amorphous InGaO_x (In/Ga = 3/1), Ga atom (neighbours O at 1.81, 1.82, 1.83 and 1.93 Å; nearest metal Ga at 3.05 Å; 2.53 Å from the defect) at interstitial H (charge +1; as a hydroxyl; nearest metals Ga at 2.5 Å, In at 2.7 Å, Ga at 2.9 Å, Ga at 3.2 Å and In at 3.2 Å) / HSE06 on r2SCAN geometries (remark: such values missed their lab check; a learned potential made the glass; the sign means little, as η is near 1) / gallium-71 quadrupolar coupling C_Q: -14.9 MHz / quadrupolar asymmetry: 0.94
orthorhombic PbAu₂P₂ (Cmcm), r2SCAN-optimized geometry with lattice parameters a < c < b / PBEsol + Boltzmann transport with a constant mean free path (remark: not checked against measurements) / [ρ(B) − ρ(0)]/ρ(0) (orbital, B ⊥ J, mean of three axes, Bλ = 100 T nm): 1.7 % / [ρ(B) − ρ(0)]/ρ(0) (orbital, B ⊥ J, mean of three axes, Bλ = 1000 T nm): 39 % / orbital LMR at B × MFP = 100 T nm (mean of three axes): 0.66 % / orbital LMR at B × MFP = 1000 T nm (mean of three axes): 12 %